r2SCAN + T-matrix and Boltzmann transport run on monoclinic HfO2 (space group P21/c), Ti at the Hf position, electrically neutral, 1x10^20 defects/cc (remark: this method missed its lab check; the host's anharmonic force constants fit less well than usual) finished: mean phonon-defect scattering rate (1.5 THz) = 1.1 ns⁻¹, mean phonon-defect scattering rate (2 THz) = 3.1 ns⁻¹, mean phonon-defect scattering rate (3 THz) = 14 ns⁻¹, mean phonon-defect scattering rate (4 THz) = 32 ns⁻¹, mean phonon-defect scattering rate (6 THz) = 51 ns⁻¹, mean phonon-defect scattering rate (8 THz) = 83 ns⁻¹
HSE06 (partly with r2SCAN force constants) + T-matrix and Boltzmann transport run on zinc-blende SiC, W at the C position, 1E20 defects/cm3 of charge +2, W relaxes away from the ideal site, phonon scattering by carriers not included (remark: the same calculation in r2SCAN missed its lab check on dopants that give free carriers; the defect's scattering is probably a little low; from a small supercell, whose images affect the defect strongly) finished: mean phonon-defect scattering rate (2 THz) = 5.2 ns⁻¹, mean phonon-defect scattering rate (3 THz) = 130 ns⁻¹, mean phonon-defect scattering rate (4 THz) = 710 ns⁻¹, mean phonon-defect scattering rate (6 THz) = 110 ns⁻¹, mean phonon-defect scattering rate (8 THz) = 200 ns⁻¹, mean phonon-defect scattering rate (12 THz) = 150 ns⁻¹
HSE06 (partly with r2SCAN force constants) + T-matrix and Boltzmann transport run on zinc-blende BP (space group F-43m), As at the B position, q = +1, S = 1/2, n_def = 1 × 10²⁰ cm⁻³, no scattering by free electrons or holes (remark: the same calculation in r2SCAN missed its lab check on dopants that give free carriers; leaves out scattering by the defect's spin or reorientation; from a small supercell, whose images affect the defect strongly) finished: mean phonon-defect scattering rate (1.5 THz) = 0.29 ns⁻¹, mean phonon-defect scattering rate (2 THz) = 1.1 ns⁻¹, mean phonon-defect scattering rate (3 THz) = 15 ns⁻¹, mean phonon-defect scattering rate (4 THz) = 540 ns⁻¹, mean phonon-defect scattering rate (6 THz) = 77 ns⁻¹, mean phonon-defect scattering rate (8 THz) = 110 ns⁻¹
PBEsol (partly with r2SCAN force constants) + T-matrix and Boltzmann transport run on rhombohedral ZnInGaO4 (space group R3m), Sb at the Ga position, modeled as ordered, q = +2 defects at 1E20/cm³, no phonon scattering by electrons or holes (remark: the same calculation in r2SCAN missed its lab check on dopants that give free carriers; the defect's scattering is probably a little low; the real, disordered material conducts heat much less well) finished: mean phonon-defect scattering rate (0.5 THz) = 0.016 ns⁻¹, mean phonon-defect scattering rate (1 THz) = 0.24 ns⁻¹, mean phonon-defect scattering rate (1.5 THz) = 1.3 ns⁻¹, mean phonon-defect scattering rate (2 THz) = 4.7 ns⁻¹, mean phonon-defect scattering rate (3 THz) = 38 ns⁻¹, mean phonon-defect scattering rate (4 THz) = 58 ns⁻¹
HSE06 (partly with r2SCAN force constants) + T-matrix and Boltzmann transport run on wurtzite GaN (space group P63mc), H at the N position, q = 0, H displaced into an interstitial–vacancy-like geometry, n_def = 1 × 10²⁰ cm⁻³ (remark: the same calculation in r2SCAN missed its lab check; from a small supercell, whose images affect the defect strongly) finished: mean phonon-defect scattering rate (1 THz) = 0.54 ns⁻¹, mean phonon-defect scattering rate (1.5 THz) = 3.7 ns⁻¹, mean phonon-defect scattering rate (2 THz) = 20 ns⁻¹, mean phonon-defect scattering rate (3 THz) = 110 ns⁻¹, mean phonon-defect scattering rate (4 THz) = 73 ns⁻¹, mean phonon-defect scattering rate (6 THz) = 52 ns⁻¹
HSE06 (partly with r2SCAN force constants) + T-matrix and Boltzmann transport run on zinc-blende AlSb, Ge at the Al position, [defect] = 1×10²⁰ cm⁻³, q = +1, ignoring scattering from mobile carriers (remark: the same calculation in r2SCAN missed its lab check on dopants that give free carriers; the defect's scattering is probably a little low) finished: mean phonon-defect scattering rate (0.5 THz) = 0.012 ns⁻¹, mean phonon-defect scattering rate (1 THz) = 0.25 ns⁻¹, mean phonon-defect scattering rate (1.5 THz) = 2.2 ns⁻¹, mean phonon-defect scattering rate (2 THz) = 13 ns⁻¹, mean phonon-defect scattering rate (3 THz) = 12 ns⁻¹
r2SCAN + T-matrix and Boltzmann transport run on cubic BN (space group F-43m), F at the N position, q = +1, S = 1/2, n_def = 1 × 10²⁰ cm⁻³, no scattering by free electrons or holes (remark: this method missed its lab check on dopants that give free carriers; the defect's scattering is probably a little low; leaves out scattering by the defect's spin or reorientation; rough, as an atom is too loosely held to be harmonic) finished: mean phonon-defect scattering rate (3 THz) = 19 ns⁻¹, mean phonon-defect scattering rate (4 THz) = 4.7 ns⁻¹, mean phonon-defect scattering rate (6 THz) = 7.2 ns⁻¹, mean phonon-defect scattering rate (8 THz) = 120 ns⁻¹, mean phonon-defect scattering rate (12 THz) = 89 ns⁻¹, mean phonon-defect scattering rate (16 THz) = 120 ns⁻¹
HSE06 (partly with r2SCAN force constants) + T-matrix and Boltzmann transport run on MgO (space group Fm-3m), interstitial B, charge +3, no free-carrier scattering, 1e20 defects/cm³ (remark: the same calculation in r2SCAN missed its lab check on dopants that give free carriers; the defect's scattering is probably a little low) finished: mean phonon-defect scattering rate (2 THz) = 7.9 ns⁻¹, mean phonon-defect scattering rate (3 THz) = 41 ns⁻¹, mean phonon-defect scattering rate (4 THz) = 130 ns⁻¹, mean phonon-defect scattering rate (6 THz) = 240 ns⁻¹, mean phonon-defect scattering rate (8 THz) = 230 ns⁻¹, mean phonon-defect scattering rate (12 THz) = 290 ns⁻¹
PBEsol (partly with r2SCAN force constants) + T-matrix and Boltzmann transport run on zinc-blende GaAs, Co at the Ga position, defect charge -1, spin moment 3 μB, concentration 1·10²⁰ cm⁻³, neglecting scattering by free electrons and holes (remark: the same calculation in r2SCAN missed its lab check on dopants that give free carriers; the defect's scattering is probably a little low; leaves out scattering by the defect's spin or reorientation; the change in the bonds probably reaches beyond the atoms calculated) finished: mean phonon-defect scattering rate (0.5 THz) = 0.0095 ns⁻¹, mean phonon-defect scattering rate (1 THz) = 0.20 ns⁻¹, mean phonon-defect scattering rate (1.5 THz) = 1.8 ns⁻¹, mean phonon-defect scattering rate (2 THz) = 11 ns⁻¹, mean phonon-defect scattering rate (3 THz) = 10 ns⁻¹, mean phonon-defect scattering rate (4 THz) = 2.3 ns⁻¹
PBEsol (partly with r2SCAN force constants) + T-matrix and Boltzmann transport run on beta-Ga2O3, Fe at the Ga position, 1×10²⁰ cm⁻³ neutral defects on octahedrally coordinated Ga sites, 5 unpaired spins each (remark: the same calculation in r2SCAN missed its lab check; leaves out scattering by the defect's spin or reorientation; the change in the bonds probably reaches beyond the atoms calculated) finished: mean phonon-defect scattering rate (1.5 THz) = 0.086 ns⁻¹, mean phonon-defect scattering rate (2 THz) = 0.27 ns⁻¹, mean phonon-defect scattering rate (3 THz) = 1.3 ns⁻¹, mean phonon-defect scattering rate (4 THz) = 4.6 ns⁻¹, mean phonon-defect scattering rate (6 THz) = 3.5 ns⁻¹
HSE06 (partly with r2SCAN force constants) + T-matrix and Boltzmann transport run on diamond cubic Si, Zn interstitial defect, q = +1, S = 1/2, n_def = 1 × 10²⁰ cm⁻³, no scattering by free electrons or holes (remark: the same calculation in r2SCAN missed its lab check on dopants that give free carriers; leaves out scattering by the defect's spin or reorientation) finished: mean phonon-defect scattering rate (1 THz) = 0.21 ns⁻¹, mean phonon-defect scattering rate (1.5 THz) = 1.7 ns⁻¹, mean phonon-defect scattering rate (2 THz) = 14 ns⁻¹, mean phonon-defect scattering rate (3 THz) = 210 ns⁻¹, mean phonon-defect scattering rate (4 THz) = 94 ns⁻¹, mean phonon-defect scattering rate (6 THz) = 120 ns⁻¹
PBEsol (partly with r2SCAN force constants) + T-matrix and Boltzmann transport run on diamond (C), substitutional Se atom, [defect] = 1×10²⁰ cm⁻³, q = +2, ignoring scattering from mobile carriers (remark: the same calculation in r2SCAN missed its lab check on dopants that give free carriers; from a small supercell, whose images affect the defect strongly) finished: mean phonon-defect scattering rate (4 THz) = 2.2 ns⁻¹, mean phonon-defect scattering rate (6 THz) = 24 ns⁻¹, mean phonon-defect scattering rate (8 THz) = 420 ns⁻¹, mean phonon-defect scattering rate (12 THz) = 120 ns⁻¹, mean phonon-defect scattering rate (16 THz) = 88 ns⁻¹, mean phonon-defect scattering rate (24 THz) = 86 ns⁻¹
HSE06 (partly with r2SCAN force constants) + T-matrix and Boltzmann transport run on cubic GaP, C at the P position, [defect] = 1×10²⁰ cm⁻³, q = -1, ignoring scattering from mobile carriers (remark: the same calculation in r2SCAN missed its lab check on dopants that give free carriers; the defect's scattering is probably a little low) finished: mean phonon-defect scattering rate (0.5 THz) = 0.0015 ns⁻¹, mean phonon-defect scattering rate (1 THz) = 0.032 ns⁻¹, mean phonon-defect scattering rate (1.5 THz) = 0.23 ns⁻¹, mean phonon-defect scattering rate (2 THz) = 1.2 ns⁻¹, mean phonon-defect scattering rate (3 THz) = 21 ns⁻¹
HSE06 (partly with r2SCAN force constants) + T-matrix and Boltzmann transport run on zinc-blende AlAs (space group F-43m), Li at the Al position, [defect] = 1×10²⁰ cm⁻³, q = -2, ignoring scattering from mobile carriers (remark: the same calculation in r2SCAN missed its lab check on dopants that give free carriers; the defect's scattering is probably a little low; the change in the bonds probably reaches beyond the atoms calculated) finished: mean phonon-defect scattering rate (0.5 THz) = 0.025 ns⁻¹, mean phonon-defect scattering rate (1 THz) = 0.45 ns⁻¹, mean phonon-defect scattering rate (1.5 THz) = 3.0 ns⁻¹, mean phonon-defect scattering rate (2 THz) = 21 ns⁻¹, mean phonon-defect scattering rate (3 THz) = 76 ns⁻¹, mean phonon-defect scattering rate (4 THz) = 63 ns⁻¹
HSE06 (partly with r2SCAN force constants) + T-matrix and Boltzmann transport run on wurtzite ZnO (space group P63mc), Ni at the Zn position, defect charge +1, spin moment 3 μB, concentration 1·10²⁰ cm⁻³, neglecting scattering by free electrons and holes (remark: the same calculation in r2SCAN missed its lab check on dopants that give free carriers; the defect's scattering is probably a little low; leaves out scattering by the defect's spin or reorientation) finished: mean phonon-defect scattering rate (1.5 THz) = 0.37 ns⁻¹, mean phonon-defect scattering rate (2 THz) = 1.2 ns⁻¹, mean phonon-defect scattering rate (3 THz) = 8.6 ns⁻¹, mean phonon-defect scattering rate (4 THz) = 17 ns⁻¹
PBEsol (partly with r2SCAN force constants) + T-matrix and Boltzmann transport run on beta-Si3N4, O interstitial defect, electrically neutral, 1x10^20 defects/cc (remark: the same calculation in r2SCAN missed its lab check; this method makes the pure crystal's conductivity far too high) finished: mean phonon-defect scattering rate (2 THz) = 0.24 ns⁻¹, mean phonon-defect scattering rate (3 THz) = 2.7 ns⁻¹, mean phonon-defect scattering rate (4 THz) = 4.8 ns⁻¹, mean phonon-defect scattering rate (6 THz) = 63 ns⁻¹, mean phonon-defect scattering rate (8 THz) = 84 ns⁻¹, mean phonon-defect scattering rate (12 THz) = 72 ns⁻¹
HSE06 (partly with r2SCAN force constants) + T-matrix and Boltzmann transport run on w-AlN, Au at the Al position, defect charge +1, spin moment 3 μB, concentration 1·10²⁰ cm⁻³, neglecting scattering by free electrons and holes (remark: the same calculation in r2SCAN missed its lab check on dopants that give free carriers; the defect's scattering is probably a little low; leaves out scattering by the defect's spin or reorientation; from a small supercell, whose images affect the defect strongly) finished: mean phonon-defect scattering rate (2 THz) = 56 ns⁻¹, mean phonon-defect scattering rate (3 THz) = 160 ns⁻¹, mean phonon-defect scattering rate (4 THz) = 48 ns⁻¹, mean phonon-defect scattering rate (6 THz) = 48 ns⁻¹, mean phonon-defect scattering rate (8 THz) = 95 ns⁻¹, mean phonon-defect scattering rate (12 THz) = 140 ns⁻¹
HSE06 (partly with r2SCAN force constants) + T-matrix and Boltzmann transport run on zinc-blende InAs (space group F-43m), Ca on In's site, charge -1, no free-carrier scattering, 1e20 defects/cm³ (remark: the same calculation in r2SCAN missed its lab check on dopants that give free carriers; the defect's scattering is probably a little low) finished: mean phonon-defect scattering rate (0.5 THz) = 0.32 ns⁻¹, mean phonon-defect scattering rate (1 THz) = 13 ns⁻¹, mean phonon-defect scattering rate (1.5 THz) = 79 ns⁻¹, mean phonon-defect scattering rate (2 THz) = 32 ns⁻¹
PBEsol (partly with r2SCAN force constants) + T-matrix and Boltzmann transport run on corundum (Al2O3), vanadium at the Al position, defect charge -1, spin moment 3 μB, concentration 1·10²⁰ cm⁻³, neglecting scattering by free electrons and holes (remark: the same calculation in r2SCAN missed its lab check on dopants that give free carriers; the defect's scattering is probably a little low; leaves out scattering by the defect's spin or reorientation) finished: mean phonon-defect scattering rate (2 THz) = 0.30 ns⁻¹, mean phonon-defect scattering rate (3 THz) = 1.7 ns⁻¹, mean phonon-defect scattering rate (4 THz) = 6.9 ns⁻¹, mean phonon-defect scattering rate (6 THz) = 69 ns⁻¹, mean phonon-defect scattering rate (8 THz) = 86 ns⁻¹, mean phonon-defect scattering rate (12 THz) = 100 ns⁻¹
PBEsol (partly with r2SCAN force constants) + T-matrix and Boltzmann transport run on rutile GeO2 (space group P42/mnm), N at the O position, 1 × 10²⁰ cm⁻³ neutral defects, each with 1 unpaired spin (remark: the same calculation in r2SCAN missed its lab check; leaves out scattering by the defect's spin or reorientation) finished: mean phonon-defect scattering rate (1.5 THz) = 0.055 ns⁻¹, mean phonon-defect scattering rate (2 THz) = 0.18 ns⁻¹, mean phonon-defect scattering rate (3 THz) = 1.1 ns⁻¹, mean phonon-defect scattering rate (4 THz) = 6.5 ns⁻¹, mean phonon-defect scattering rate (6 THz) = 12 ns⁻¹, mean phonon-defect scattering rate (8 THz) = 9.0 ns⁻¹
PBEsol (partly with r2SCAN force constants) + T-matrix and Boltzmann transport run on wurtzite BeO, N at the O position, [defect] = 1×10²⁰ cm⁻³, q = -1, ignoring scattering from mobile carriers (remark: the same calculation in r2SCAN missed its lab check on dopants that give free carriers; the defect's scattering is probably a little low; the change in the bonds probably reaches beyond the atoms calculated) finished: mean phonon-defect scattering rate (3 THz) = 0.034 ns⁻¹, mean phonon-defect scattering rate (4 THz) = 0.14 ns⁻¹, mean phonon-defect scattering rate (6 THz) = 0.90 ns⁻¹, mean phonon-defect scattering rate (8 THz) = 3.2 ns⁻¹, mean phonon-defect scattering rate (12 THz) = 21 ns⁻¹, mean phonon-defect scattering rate (16 THz) = 22 ns⁻¹
HSE06 (partly with r2SCAN force constants) + T-matrix and Boltzmann transport run on zinc-blende GeSi (space group F-43m), P at the Si position, modeled as ordered, q = +1 defects at 1E20/cm³, no phonon scattering by electrons or holes (remark: the same calculation in r2SCAN missed its lab check on dopants that give free carriers; the real, disordered material conducts heat much less well) finished: mean phonon-defect scattering rate (0.5 THz) = 0.00024 ns⁻¹, mean phonon-defect scattering rate (1 THz) = 0.0058 ns⁻¹, mean phonon-defect scattering rate (1.5 THz) = 0.046 ns⁻¹, mean phonon-defect scattering rate (2 THz) = 0.23 ns⁻¹, mean phonon-defect scattering rate (3 THz) = 6.0 ns⁻¹, mean phonon-defect scattering rate (4 THz) = 5.1 ns⁻¹
PBEsol (partly with r2SCAN force constants) + T-matrix and Boltzmann transport run on bixbyite In2O3 (space group Ia-3), Fe on In's site, S6-symmetric In site, charge +2, 3 unpaired electrons, no free-carrier scattering, 1e20 defects/cm³ (remark: the same calculation in r2SCAN missed its lab check on dopants that give free carriers; the defect's scattering is probably a little low; leaves out scattering by the defect's spin or reorientation; the change in the bonds probably reaches beyond the atoms calculated) finished: mean phonon-defect scattering rate (0.5 THz) = 0.043 ns⁻¹, mean phonon-defect scattering rate (1 THz) = 0.63 ns⁻¹, mean phonon-defect scattering rate (1.5 THz) = 2.9 ns⁻¹, mean phonon-defect scattering rate (2 THz) = 9.5 ns⁻¹, mean phonon-defect scattering rate (3 THz) = 70 ns⁻¹, mean phonon-defect scattering rate (4 THz) = 84 ns⁻¹